Y<sub>4</sub>CNS<sub>2</sub> in P2/m
functional: HSE03
D(E) averaged from about 0.2 eV below to about 0.2 eV above E<sub>F</sub>: 0.201 states/eV per atom